DFT results

r²SCAN+D3(BJ) run on ordered HfS1.5Se0.5 (Pm, no. 6), 2D sheet, 4L (remark: doubtful: two programs disagree under rVV10) finished: orientationally averaged effective hole mass (harmonic average) = 0.247 m0
r2SCAN run on Ga4NPAs2 (Amm2, no. 38), antimony-for-arsenic substitution, substitution level 1/8 finished: ΔE_sub = 1.12 eV
HSE06 run on K6CuSi2O8 (P-1), F substituting for O (site 4 of 4), 1 in 16 finished: length of lattice vector a = 6.201 Å, lattice parameter b = 6.718 Å, c = 7.765 Å, mean shortest interatomic distance from the doping site = 1.725 Å, relative variation of the volume per atom = 2.231 %
SOGGA run on V3Al(110) surface (P4/mmm, no. 123), 6.5 Å thick film finished: work function = 4.70 eV
PBEsol run on Pt2AuZn7 (P3m1, no. 156), aluminum-for-platinum substitution (8-fold site), substitution level 1/6 (remark: doubtful) finished: average DOS within approximately ±0.4 eV of the Fermi level = 0.290 states/eV per atom
HISS run on ScBi2S4Cl (C2/m) finished: calculated smallest direct gap = 3.270 eV
HSE06 run on zinc-blende ZnPo(110) surface, 11.1 Å thick film finished: calculated bandgap energy = 1.35 eV
MACE-MPA-0 (machine-learned potential) run on Y2BiTe (R-3m, no. 166) finished: modulus of rigidity (Hill average) = 27.93 GPa, aggregate Young's modulus Y (VRH) = 71.46 GPa, elastic stiffness coefficient c11 = 91.13 GPa, elastic stiffness coefficient c12 = 30.10 GPa, elastic stiffness coefficient c13 = 42.92 GPa, elastic stiffness coefficient c33 = 71.89 GPa